First-principles data

PbSnBr2I2 (space group Pm), +0.8% biaxial strain in the (001) plane
functional: rev-vdW-DF2
remark: doubtful
hole effective mass (harmonic mean over directions): 2.035 m0

Cd$_{2}$SSe, freestanding sheet
functional: GGA-PBE
remark: doubtful: the gap is so narrow that the bands may be inverted
hole effective mass (harmonic mean over directions): 0.257 m0

K2NaCl3 (space group I4/mmm), -3% biaxial strain in the (001) plane
functional: GGA-PBE
hole effective mass (harmonic mean over directions): 1.770 m0
strain energy E$_{s}$: 10.25 meV atom⁻¹
average in-plane normal stress (+ tensile, − compressive): -1.650 GPa

CaHf$_{2}$O$_{5}$ (space group Cmcm), (001)-plane biaxial strain: -1.5%
functional: LDA
remark: doubtful
hole effective mass (harmonic mean over directions): 1.690 m0

CuZn$_{2}$ScS$_{4}$ (space group I$\bar{4}$2m)
functional: GGA-PBEsol
hole effective mass (harmonic mean over directions): 1.063 m0

InGaAl₄N₆ (space group P3m1, trigonal), at p = 10 GPa
functional: revPBE+D3(BJ)
hole effective mass (harmonic mean over directions): 0.806 m0

CuMnO$_{2}$ (space group P$\bar{1}$)
functional: LAK
remark: doubtful
hole effective mass (harmonic mean over directions): 2.464 m0

orthorhombic V$_{2}$O$_{5}$ (space group Pmmn), +3% (100) biaxial strain, out-of-plane dimension fixed
functional: r²SCAN
hole effective mass (harmonic mean over directions): 3.088 m0
strain energy E$_{s}$: 10.45 meV atom⁻¹
average in-plane normal stress (+ tensile, − compressive): 4.529 GPa

CaF2 (space group Fm-3m)
functional: GGA-PBE
hole effective mass (harmonic mean over directions): 2.028 m0

SnPbZrTiO6 (space group Imm2)
functional: optB88-vdW
hole effective mass (harmonic mean over directions): 0.604 m0

CdPbO2 (space group P4mm)
functional: rev-vdW-DF2
remark: doubtful
hole effective mass (harmonic mean over directions): 0.690 m0

rock-salt RbBr (space group Fm$\bar{3}$m), (001)-plane biaxial strain: +2%
functional: r²SCAN
hole effective mass (harmonic mean over directions): 1.514 m0

HfGeSiO$_{6}$ (space group P2)
functional: GGA-PBE
remark: doubtful
hole effective mass (harmonic mean over directions): 2.605 m0

SrSi$_{6}$N$_{8}$ (space group Imm2)
functional: GGA-PBEsol
remark: doubtful
hole effective mass (harmonic mean over directions): 1.532 m0

YInGa$_{2}$N$_{4}$ (space group I$\bar{4}$)
functional: SCAN
hole effective mass (harmonic mean over directions): 1.312 m0

BaTiO3 (space group Amm2), +3% uniaxial strain along [010]
functional: r²SCAN
hole effective mass (harmonic mean over directions): 1.299 m0
strain energy E$_{s}$: 6.532 meV atom⁻¹
uniaxial tensile stress (negative in compression): 5.335 GPa

PbZnS$_{2}$ (space group P$\bar{6}$m2)
functional: rev-vdW-DF2
hole effective mass (harmonic mean over directions): 1.223 m0

Y6ScInN8 (space group P2/m)
functional: GGA-PBEsol
hole effective mass (harmonic mean over directions): 0.421 m0

Mg$_{2}$HfGeO$_{6}$ (space group R3)
functional: GGA-PBE
remark: doubtful
hole effective mass (harmonic mean over directions): 1.698 m0

Si2N2O (space group Cmc21), +1% biaxial strain in the (100) plane
functional: WC
hole effective mass (harmonic mean over directions): 1.998 m0

Pb$_{2}$ZrTiO$_{6}$ (space group I4/m), (001)-plane biaxial strain: +1.5%
functional: GGA-PBE
hole effective mass (harmonic mean over directions): 0.683 m0
strain energy E$_{s}$: 4.751 meV atom⁻¹
average in-plane normal stress (+ tensile, − compressive): 3.765 GPa

corundum-type In2O3 (space group R-3c), +4.5% shear strain between [1-100] and [0001]
functional: LDA
remark: doubtful
hole effective mass (harmonic mean over directions): 1.550 m0

BiNbO$_{4}$ (space group Cmmm)
functional: PBE+rVV10L
hole effective mass (harmonic mean over directions): 0.342 m0

Ba$_{2}$SrTi$_{3}$O$_{9}$ (space group Cmmm)
functional: revPBE
remark: doubtful
hole effective mass (harmonic mean over directions): 1.141 m0

Ruddlesden-Popper Sr2TiO4 (space group I4/mmm), at 8 GPa
functional: GGA-PBEsol
hole effective mass (harmonic mean over directions): 1.402 m0

TiSiO$_{4}$ (space group P2$_{1}$)
functional: rSCAN
remark: doubtful
hole effective mass (harmonic mean over directions): 1.795 m0

Y$_{2}$In$_{3}$BN$_{6}$ (space group Cm)
functional: r²SCAN
hole effective mass (harmonic mean over directions): 1.155 m0

WAs$_{2}$O$_{7}$ (space group P2$_{1}$/c), +2.4% (010) biaxial strain, out-of-plane dimension fixed
functional: LDA
remark: doubtful
hole effective mass (harmonic mean over directions): 2.221 m0

delafossite AgTaN$_{2}$
functional: TPSS
hole effective mass (harmonic mean over directions): 0.330 m0

Sc2Ge2Se5 (space group P-3m1)
functional: LDA
hole effective mass (harmonic mean over directions): 0.652 m0
Hill-averaged shear modulus G$_{H}$: 25.56 GPa
E$_{VRH}$: 64.57 GPa
C$_{11}$: 109.7 GPa
C$_{12}$: 28.75 GPa

In$_{2}$GaAlSe$_{6}$, freestanding sheet, strained +6% along both in-plane axes
functional: revPBE+D3(BJ)
remark: doubtful
hole effective mass (harmonic mean over directions): 0.640 m0

layered perovskite Na$_{2}$La$_{2}$Ti$_{3}$O$_{10}$
functional: r²SCAN
remark: doubtful
hole effective mass (harmonic mean over directions): 1.631 m0